Simulation summary

| crystal | space group | functional | E_form [eV/atom] |
|---|---|---|---|
| HfIrCuAl | F4̄3m, No. 216 | MS0 | -0.72 |